Simulation summary

GGA-PBEsol predicts that the Br_Se defect in Zr2As3Se [P4mm] (1 of 4 replaced) has a substitutional energy of 0.82 eV.
GGA-PBEsol predicts that the La_Y defect in Na3CaYSe4 [P-43m] (1 of 4 replaced) has a substitutional energy of -0.45 eV.
GGA-PBE predicts that Ag substituting for Si in HfSiO4 [F-43m] (1 in 4) has a substitutional energy of 11.98 eV.
PET-OMat-S (machine-learned potential) predicts that the P_Te defect in PtSeTe [P3m1] (1 of 9 replaced) has a substitutional energy of 0.42 eV.
r2SCAN+SOC gives the Ta_Hf defect in HfTi4N5 [R-3m] (1 of 4 replaced) (remark: doubtful: it includes the strain energy of another functional's geometry) a substitutional energy of 1.48 eV.
r2SCAN meta-GGA predicts that the Bi_Si defect (next to 5 Ge and 5 W) in WGeSi [Cm] (1 of 12 replaced) has a substitutional energy of 3.77 eV.
GGA-PBE predicts that the Cd_Zn defect in InGaZnO4 [R3m] (1 of 7 replaced) has a substitutional energy of 0.96 eV.
GGA-PBE predicts that C substituting for N in Hf3AlN [Cmcm] (1 in 6) (remark: doubtful: it includes the strain energy of another functional's geometry) has a substitutional energy of 1.69 eV.